Calculated properties

When H atom loss from gaseous SiHClI2 to form SiClI2 is calculated with B2GP-PLYP-D3(BJ)//ωB97X-D3(BJ) (remark: not checked against measurements), the bond dissociation energy at 0 K is 3.52 eV.
We ran r²SCAN-D4//ωB97X-D3(BJ) on the gas-phase dissociation SiMe2Br → SiMeBr + CH3 (remark: not checked against measurements) and found that its bond dissociation energy at 0 K is 2.50 eV.
We ran PBE0-D3(BJ)//ωB97X-D3(BJ) on H atom loss from gaseous SiH2Cl2 to form SiHCl2 (remark: not checked against measurements) and found that its bond dissociation energy at 0 K is 3.67 eV.
When Br atom loss from gaseous ReOBr to form ReO is calculated with PBE0-D3(BJ)//ωB97X-D3(BJ) (remark: not checked against measurements; a ground state's spin is unsure; lacks the spin-orbit correction), the bond dissociation energy at 0 K is 4.20 eV.
We ran B2GP-PLYP-D3(BJ)//ωB97X-D3(BJ) on the gas-phase dissociation c-C4H3F5 → C4H3F4 (SMILES F[C]1CC(F)C1(F)F) + F (parent molecule: 1,1,2,2,3-pentafluorocyclobutane) (remark: not checked against measurements) and found that its bond dissociation energy at 0 K is 4.98 eV.
We ran B2GP-PLYP-D3(BJ)//ωB97X-D3(BJ) on F atom loss from gaseous TaF5 to form TaF4 (remark: not checked against measurements) and found that its bond dissociation energy at 0 K is 6.02 eV.
When the gas-phase dissociation GaCl2 → GaCl + Cl is calculated with PBE0-D3(BJ)//ωB97X-D3(BJ) (remark: not checked against measurements), the bond dissociation energy at 0 K is 2.11 eV.
When the gas-phase dissociation Cu(CO)3 → Cu(CO)2 + CO is calculated with r²SCAN-D4//ωB97X-D3(BJ) (remark: not checked against measurements), the bond dissociation energy at 0 K is 1.24 eV.
When the gas-phase dissociation Al(iPr)Cl2 → Al(iPr)Cl + Cl is calculated with PBE0-D3(BJ)//ωB97X-D3(BJ) (remark: not checked against measurements), the bond dissociation energy at 0 K is 4.93 eV.
We ran r²SCAN-D4//ωB97X-D3(BJ) on the gas-phase dissociation AlBr3(C2H4) → AlBr3 + C2H4 (remark: not checked against measurements) and found that its bond dissociation energy at 0 K is 0.53 eV.
We ran B2GP-PLYP-D3(BJ)//ωB97X-D3(BJ) on the gas-phase dissociation BMe(OiPr) → B(OiPr) + CH3 (remark: not checked against measurements) and found that its bond dissociation energy at 0 K is 2.38 eV.
We ran ωB97M-V//ωB97X-D3(BJ) on the gas-phase dissociation ZnEt2(NMe3) → ZnEt2 + NMe3 (remark: not checked against measurements) and found that its bond dissociation energy at 0 K is 0.45 eV.
When the gas-phase dissociation Mo(CO)5 → Mo(CO)4 + CO is calculated with B2GP-PLYP-D3(BJ)//ωB97X-D3(BJ) (remark: not checked against measurements), the bond dissociation energy at 0 K is 1.67 eV.
When the gas-phase dissociation SbMe2(iPr) → SbMe(iPr) + CH3 is calculated with ωB97M-V//ωB97X-D3(BJ) (remark: not checked against measurements), the bond dissociation energy at 0 K is 2.54 eV.
We ran r²SCAN-D4//ωB97X-D3(BJ) on the gas-phase dissociation Hf(EtCp)(NMe2)3 → Hf(NMe2)3 + EtCp (remark: not checked against measurements) and found that its bond dissociation energy at 0 K is 4.05 eV.
When the gas-phase dissociation EtSH → CH2CH2SH + H (parent molecule: ethanethiol) is calculated with PBE0-D3(BJ)//ωB97X-D3(BJ) (remark: not checked against measurements), the bond dissociation energy at 0 K is 4.11 eV.